First-principles data

Mg₅IrAu₂ (Pbam) by r²SCAN => real part of the dielectric constant at a wavelength of 633 nm -13, imaginary dielectric function ε2(633 nm) 21
Sr₂ScPd₃As₄ (P-4m2) by r²SCAN => worst-axis resistivity scaling figure of merit ρ0 × λ 104 ×10⁻¹⁶ Ω m²
Ba2MgS3 (Pnma) by r²SCAN+rVV10 => per-atom electron population of the occupied Ba(5p) states 6.0, barycentre of the filled part of the Ba 5p band referenced to the valence band edge Ev -11.69 eV, per-atom electron population of the occupied S(3p) states 5.5, barycentre of the filled part of the S 3p band referenced to the valence band edge Ev -1.22 eV
Zr2Ni4Al3 (Cmce) by r²SCAN => heat of formation -0.57 eV per atom
Na₂ZnP₂O₇ (P4₂/mnm) by r²SCAN => theoretical minimum direct band gap 4.86 eV
Mn₅B₃ (I4/mcm) by r²SCAN => stiffness matrix element C11 434 GPa, stiffness matrix element C12 43.6 GPa, stiffness matrix element C13 115 GPa, stiffness matrix element C33 318 GPa, stiffness matrix element C44 183 GPa, stiffness matrix element C66 186 GPa
TaCr₄Al (F-43m) by r²SCAN => reflectance (λ = 450 nm) 62 %, reflectance (λ = 550 nm) 62 %, reflectance (λ = 633 nm) 66 %, reflectance (λ = 650 nm) 67 %
Ca2LaIrO6 (P21/c) by r²SCAN => average volume per atom 13.7 Å³/atom
Ca5PdO6 (C2/m) by HSE06 => theoretical E_gap 3.06 eV
Ca₂In₃Sn₃ (Pmmm) by r²SCAN (remark: metallic, and in good metals electrons carry most of the heat) => Pugh's ductility index (B/G) 3.03, speed of sound (longitudinal) 3.27 km s⁻¹, transverse elastic wave velocity vt 1.57 km s⁻¹, mean sound velocity vm 1.76 km s⁻¹, Debye temperature (ΘD) 176 K, glass limit of κ_lat 0.40 W/mK
Zr2TiNi3PdAs4 (Pm) by r²SCAN => stiffness matrix element C46 2.8 GPa
GeNbS3 (Pnma) by r²SCAN+rVV10 => real part of the dielectric constant at a wavelength of 633 nm 4.7, imaginary dielectric function ε2(633 nm) 7.5
Mg12Zn6Ga (R-3) by r²SCAN => L* 95, CIE 1976 a* coordinate 0.00, colour coordinate b* 0.00, colour coordinate C* (CIELAB) 0.00
C₂H₅ClN₆PbS (P2₁/c) by r²SCAN+rVV10 => average Bader charge of Pb 1.29 e, average Bader charge of C 1.20 e, average Bader charge of N -0.83 e, average Bader charge of H 0.44 e, average Bader charge of S -0.14 e, average Bader charge of Cl -0.75 e
Ba3Sn2Sb2 (C2/m) by r²SCAN+rVV10 => electronic density of states N(EF) with SO coupling 0.006 per eV per atom
CsV2MoO8 (P-1) by r²SCAN+U => critical temperature for antiferromagnetic order 22 K, magnetic transition temperature from mean-field theory (MFT) 54 K, Weiss constant θ -11 K, bandwidth of spin-wave excitations 39 meV, max. magnon speed 16 km s⁻¹